* 5-layer stack of WS2 in AbA BcB CbC BcB AbA stacking, stacking listed bottom to top, anions in uppercase: r²SCAN+rVV10 (remark: not checked against measurements) mean electrostatic potential at layer 5's atoms minus layer 4's (from the bottom) 47.0 mV, electron transfer upward from layer 4 to layer 5 -1.66 ×10¹² cm⁻²
* 5-layer stack of WSe2 in AbA BcB AbA BcB CbC stacking, stacking listed bottom to top, anions in uppercase: r²SCAN+rVV10 (remark: not checked against measurements) mean electrostatic potential at layer 5's atoms minus layer 4's (from the bottom) -8.0 mV, electron transfer upward from layer 4 to layer 5 0.08 ×10¹² cm⁻²
* 5L-MoS2 in the AbA/BcB/AbA/CaC/AbA stacking configuration, stacking listed bottom to top, anions in uppercase: r²SCAN+rVV10 (remark: not checked against measurements) mean electrostatic potential at layer 5's atoms minus layer 4's (from the bottom) -61.7 mV, electron transfer upward from layer 4 to layer 5 1.81 ×10¹² cm⁻²